DFT results

| formula | symmetry | method | result |
|---|---|---|---|
| Cu5Zr3 | P21 | r2SCAN | mass density 7.79 g/cm^3; E_hull (compound itself excluded from the hull) 56 meV/atom; energy of cohesion 4.69 eV per atom; DOS at the Fermi level 0.68 per eV per atom |
| ZrO(CO3) (zirconyl carbonate) | P21/c | r2SCAN | mass density 3.85 g/cm^3; E_hull (compound itself excluded from the hull) 49 meV/atom; energy of cohesion 6.62 eV per atom |
| AsClCu5Li2 | P4/nmm | r2SCAN | mass density 5.81 g/cm^3; E_hull (compound itself excluded from the hull) 33 meV/atom; energy of cohesion 3.55 eV per atom; DOS at the Fermi level 0.28 per eV per atom |
| AlGeSe | P2/m | r2SCAN+rVV10 | mass density 4.01 g/cm^3; E_hull (compound itself excluded from the hull) 35 meV/atom; energy of cohesion 4.05 eV per atom |
| FeMgMoO4 | Imma | r2SCAN+U | mass density 5.09 g/cm^3; E_hull (compound itself excluded from the hull) -1 meV/atom |
| Co2LiRh | C2/m | r2SCAN | mass density 7.85 g/cm^3; E_hull (compound itself excluded from the hull) 29 meV/atom; energy of cohesion 4.18 eV per atom; DOS at the Fermi level 0.71 per eV per atom |
| KBiTe | P-3m1 | optB86b-vdW | mass density 4.69 g/cm^3; E_hull (compound itself excluded from the hull) 168 meV/atom; DOS at the Fermi level 0.02 per eV per atom |
| B6F6N6NiTi | P-3 | r2SCAN+rVV10 | mass density 3.01 g/cm^3; E_hull (compound itself excluded from the hull) 21 meV/atom; energy of cohesion 6.18 eV per atom; DOS at the Fermi level 0.00 per eV per atom |
| VPO5 (vanadyl phosphate) | C2/m | r2SCAN | mass density 2.68 g/cm^3; E_hull (compound itself excluded from the hull) 211 meV/atom; energy of cohesion 5.40 eV per atom |
| Mo2O7Si | P21/m | r2SCAN+rVV10 | mass density 4.53 g/cm^3; E_hull (compound itself excluded from the hull) 36 meV/atom; energy of cohesion 6.05 eV per atom; DOS at the Fermi level 0.15 per eV per atom |
| BiNbSbSe6 | P1 | r2SCAN+rVV10 | mass density 6.38 g/cm^3; E_hull (compound itself excluded from the hull) 49 meV/atom; energy of cohesion 3.66 eV per atom; DOS at the Fermi level 0.18 per eV per atom |
| RbIn3 | P4/mmm | r2SCAN | mass density 4.00 g/cm^3; energy of cohesion 2.11 eV per atom; DOS at the Fermi level 0.135 per eV per atom |